According to PBEsol0, CsVF3 [Pm-3m] has a calculated largest eigenvalue gap in the neighborhood of the Fermi level of 5.516 eV, a calculated ε(lowest unoccupied) − ε(highest occupied) of 5.516 eV and a maximum local spin moment of 2.693 Bohr magnetons. According to r2SCAN, P-site S in ordered ZnSiP$_{0.5}$As$_{1.5}$ [C2, No. 5] (1 out of 4) has a unit cell dimension a of 12.26 Å, a lattice constant b of 5.512 Å, a lattice parameter c of 5.579 Å, an average distance from the dopant site to its 4 nearest neighbors of 2.406 Å and a volumetric strain based on volume per atom of 0.345 %.